r²SCAN+rVV10 gives Ba6Pd2Cu intermetallic [C2/m, monoclinic] an enthalpy of formation of -0.2 eV atom⁻¹. r²SCAN+rVV10 with HSE06 band edges gives interstitial Th in ThCl4 [I41/amd] (remark: From another starting structure this defect rearranged the whole cell, so a lower form exists, its energies are upper limits, and its levels may be wrong) a (4+/3+) defect level above the top of the valence band of 2.47 eV, a (4+/3+) defect level below the bottom of the conduction band of 2.85 eV, a (3+/2+) defect level above the top of the valence band of 2.97 eV, a (3+/2+) defect level below the bottom of the conduction band of 2.34 eV, a (2+/1+) defect level above the top of the valence band of 3.82 eV and a (2+/1+) defect level below the bottom of the conduction band of 1.50 eV. r²SCAN+rVV10 predicts that the (001) surface of CuInTe2 [I-42d] (ending in half a plane of Te over CuIn, from the bulk band edges) has a VBM depth below vacuum of 4.4 eV. r²SCAN+U predicts that a disordered solid solution of LaTi0.5Y0.5O3 [Pnma, orthorhombic] has a mixing enthalpy of 30.7 meV/atom, a symmetric Margules parameter W of 0.613 eV per shared site, a net spin moment m_s of 0.00 μB/atom, a density of 6.07 g/cm³ and a relative volume of mixing ΔV_mix/V_Vegard of 0.5 %. r²SCAN gives the α-Ba2ZrF8 (001) surface (2 F termination above F, from the bulk band edges) an electron affinity of 2.1 eV. r²SCAN+rVV10 gives the ordered HgTe0.25S0.75 (110) surface [Pmn2_1, orthorhombic] (HgS termination above Hg) an outward relaxation of surface S atoms relative to the slab center of 0.04 angstrom and an outward relaxation of surface Hg atoms relative to the slab center of -0.47 angstrom. r²SCAN gives the (011) surface of zinc manganese chromium sulfide (ZnMnCrS4) [Imma, orthorhombic] (a half layer of Cr termination above Zn) a surface formation energy of 0.9 J/m². r²SCAN predicts that the dilute limit of Hf doping in Yb5Pb3 intermetallic [P6_3/mcm, hexagonal] (remark: it replaces Yb) has an enthalpy of dissolution per solute atom at saturation of 0.78 eV and a change in volume on solute incorporation of -17.4 Å³ per solute atom. r²SCAN+U gives a disordered solid solution of V0.5Ti1.5O3 [C2/c, monoclinic] (remark: The cell didn't keep the structure that is given, since the atoms of one kind of site moved 0.10 Å together, so its values are those of a distorted form) a volume per atom of 11 Å^3/atom. HSE gives Se vacancy in chalcopyrite AgGaSe2 [I-42d] a (2+/0) defect level above the top of the valence band of 0.68 eV, a (2+/0) defect level below the bottom of the conduction band of 0.72 eV, a (0/1-) defect level above the top of the valence band of 1.32 eV and a (0/1-) defect level below the bottom of the conduction band of 0.08 eV. HSE gives a substitutional Sm impurity at the Ca site (Sm_Ca) in CaYCuTeSe2 [Cmcm, orthorhombic] (remark: 4f levels left out) a (1+/0) defect level above the top of the valence band of 1.42 eV and a (1+/0) defect level below the bottom of the conduction band of 0.04 eV. r²SCAN predicts that Sc vacancy (Va_Sc) diffusion in bixbyite Sc2O3 (triply negative) (remark: not checked against measurements) has a hopping barrier ΔE_m for the shortest site-to-site jump (3.24 Å) of 2.76 eV.